Computed values

| Compound | Case | Functional | Remark | Binding energy offset of the hafnium 4f7/2 photoemission peak from the substrate's own peak [eV] |
|---|---|---|---|---|
| hydroxylated monoclinic HfO2(001), with 7.6 bridging OH per nm² | surface Hf atom (bonded to 6 O, and to F of the adsorbate; 1.2 Å below the adsorbate-free surface's top heavy atom) beside intact adsorbed SiF4, coverage 0.95 per nm² | HSE06 ΔSCF on r2SCAN+rVV10 geometries | its lab check passed, but had no case like this; less sure for a transition metal in a compound | 0.39 |